Compound, System, Functional, Remark, "Isotropic N-14 hyperfine coupling constant of the atom with the largest spin density, charge state +1 [MHz]"
O_i near the Al2O3/Al0.25Ga0.75N(0001) interface, "5.4 Å into the Al0.25Ga0.75N from interface 2, the N face, (000-1), of Al0.25Ga0.75N against Al2O3, bonded to 2 Al + 2 Ga at charge +2, bonded to 2 Al + 1 N at charge 0", HSE06 hybrid DFT, one site in one model; the defect moves or rebonds away from this site; this method missed its lab check, 23.0